{"formula": "cubic PbSe(100) covered by tetragonal Ba3TiS5(001)", "xc": "r2SCAN+rVV10 with HSE06 band edges", "remark": "this method missed its lab check", "conduction band offset of Ba3TiS5 with respect to PbSe [eV]": 1.06}
{"formula": "tetragonal BaHfN2(001) covered by cubic PbS(100)", "xc": "r2SCAN+rVV10 with HSE06 band edges", "remark": "this method missed its lab check", "conduction band offset of PbS with respect to BaHfN2 [eV]": -0.99}
{"formula": "tetragonal CuBS2(101) covered by cubic Bi4Si3O12(110)", "xc": "r2SCAN+rVV10 with HSE06 band edges", "remark": "this method missed its lab check", "conduction band offset of Bi4Si3O12 with respect to CuBS2 [eV]": 0.33}
{"formula": "cubic Si(100) covered by rhombohedral KHoS2(10-11)", "xc": "r2SCAN+rVV10 with HSE06 band edges", "remark": "4f levels left out; this method missed its lab check", "conduction band offset of KHoS2 with respect to Si [eV]": 0.36}